When substitutional Zn on the Al site in trigonal CaCuAl in P31m (1 of 9 replaced) is calculated with DFT (r2SCAN), the substitution energy is 0.30 eV.

When a 2D sheet of monoclinic In2TeSe in Cm (1 layer thick) is calculated with rVV10 (remark: doubtful), the ionization energy is 5.47 eV.